Relaxed structures from a DFT study of the etch step *Ga + *OH + HCl(g) + H2O(g) → *Ga-Cl + H2O(g) + H2O(g) (HCl turning OH into H2O, with H2O as the proton's relay, with its Cl going to Ga) on amorphous InGaZnO4 with 6.9 OH per nm²

They can include metastable forms and reference structures, such as a clean host or a free molecule. Learned potentials proposed many of the starting structures, and made any amorphous part.

A slab (ClGa12H13In12O54Zn12), relaxed in r2SCAN+rVV10 with the first 49 atoms held:
104
Lattice="10.829 0 0 0.3179 10.7511 0 0 0 30" pbc="T T F"
H 6.159 1.301 6.038
H 9.985 6.903 6
O 6.706 1.677 6.732
H 1.831 8.44 6.737
O 10.09 6.826 6.95
O 8.868 9.608 7.05
H 6.772 5.285 7.134
O 2.513 8.651 7.381
H 3.297 10.146 7.561
Zn 3.717 7.121 7.902
Zn 6.086 3.032 8.03
O 6.423 4.947 7.963
O 2.601 5.678 8.016
In 7.698 0.346 8.124
Zn 0.766 6.134 8.088
Ga 9.493 8.29 8.071
O 3.888 10.652 8.162
O 5.386 7.717 8.442
O 4.489 2.702 9.114
O 0.259 7.92 9.051
O 1.716 3.176 9.243
Zn 1.709 9.127 9.236
Ga 4.83 9.322 9.173
O 7.258 2.042 9.269
In 2.622 1.39 9.402
H 9.552 5.044 9.396
O 10.501 5.272 9.447
O 6.345 10.305 9.376
O 8.415 7.617 9.45
In 3.377 4.463 9.578
In 6.727 6.307 9.645
O 9.246 10.389 9.787
O 0.994 0.127 9.881
O 3.435 8.629 10.243
In 5.629 1.426 10.6
O 8.09 4.944 10.619
O 4.987 5.459 10.582
Ga 10.218 0.599 10.681
O 9.913 2.411 10.734
Zn 8.079 2.971 10.749
In 10.23 7.105 10.838
In 7.68 9.351 10.783
In 0.573 3.853 10.89
O 3.678 0.929 11.12
O 2.184 5.177 11.183
Zn 4.381 7.154 11.381
O 6.287 7.765 11.385
O 6.467 2.804 11.964
Zn 2.419 8.977 11.968
O 0.563 8.505 11.884
O 6.579 0.074 11.969
O 1.542 2.358 12.113
O 10.399 5.538 12.211
Zn 5.674 4.575 12.29
Ga 8.679 4.976 12.438
O 9.969 0.342 12.523
O 8.762 8.321 12.451
Ga 2.898 1.193 12.864
O 3.304 7.318 12.906
Ga 7.112 7.542 13.081
Ga 10.277 9.338 13.089
O 8.908 3.291 13.188
O 7.182 5.716 13.213
In 2.311 5.426 13.279
O 3.05 10.108 13.323
In 10.759 2.177 13.442
In 6.543 1.266 13.59
O 4.267 4.606 13.661
O 4.454 1.654 13.876
O 6.002 8.484 14.202
Zn 4.092 8.618 14.153
O 1.639 1.338 14.451
O 0.977 4.063 14.522
Ga 4.741 3.24 14.766
O 1.327 6.592 14.824
O 10.808 9.61 14.834
O 7.474 0.018 15.004
O 6.608 2.934 15.008
Ga 8.407 3.352 14.996
Zn 1.883 10.296 15.182
H 1.855 7.283 15.277
O 9.747 2.114 15.437
O 9.135 4.937 15.507
O 8.364 7.911 15.5
Ga 7.055 9.193 15.541
Zn 9.247 0.316 15.743
Ga 0.214 5.354 15.739
O 2.898 8.688 15.732
In 1.512 2.565 16.09
O 3.626 3.176 16.27
Zn 10.272 8.415 16.257
Ga 8.481 6.353 16.506
H 3.35 8.783 16.578
H 3.735 3.905 16.891
O 10.299 6.665 16.949
O 1.395 0.676 16.997
O 0.97 4.283 17.179
Cl 5.946 9.278 17.422
O 9.933 10.037 17.358
O 7.106 5.896 17.545
H 0.646 0.439 17.559
H 6.596 6.675 17.795
H 0.5 4.337 18.016
H 9.249 9.977 18.032
